DFT results

| crystal | space group | case | theory | remark | result | measured |
|---|---|---|---|---|---|---|
| Ca3Pt3Cu | Cmcm | neutral point defect C_i, calculated in a cell of 42 atoms | GAM | - | D(E) averaged from about 0.4 eV below to about 0.4 eV above E_F 0.407 states/eV per atom | - |
| Sc3SnO | Pm-3m | point defect H_O, 1/8 substitution | r²SCAN+D3(BJ)-ATM | - | ΔE_sub 4.89 eV | - |
| Li2MgTiO4 | I-4m2 | neutral Ti-on-Mg antisite, 40-atom cell, from the pure elements | r²SCAN+D3(BJ) | - | defect formation enthalpy ΔH_f -0.42 eV | - |
| SrGd2O4 | Fd-3m | neutral point defect V_Gd, supercell size: 28 atoms, reference: pure elements | SevenNet-l3i5 (machine-learned potential) | - | defect formation enthalpy ΔH_f 12.10 eV | - |
| rock salt zinc oxide | Fm-3m | point defect Na_Zn, 1/27 substitution | HSE06 | - | calculated largest gap near E_F 2.716 eV; calculated highest occupied to lowest unoccupied eigenvalue gap 0.000 eV; largest local magnetic moment (spin contribution) 0.055 μ_B | undoped ZnO (wurtzite, P63mc): band gap 3.37 eV |
| AgZn2Ga | P4/mmm | point defect Al_Zn, 1/16 substitution | PBEsol | - | ΔE_sub 0.13 eV | - |
| HfTi9Ge6 | P312 | neutral Hf-on-Ti antisite (site 1 of 4), 32-atom cell, from the pure elements | HSE06 | doubtful: it includes the strain energy of another functional's geometry | defect formation enthalpy ΔH_f -0.17 eV | - |
| In2VFCl4 | P4/mmm | - | mBEEF | - | D(E) averaged from about 0.4 eV below to about 0.4 eV above E_F 0.364 states/eV per atom; spin polarization around the Fermi energy 91.36 %; largest local magnetic moment (spin contribution) 2.054 μ_B | - |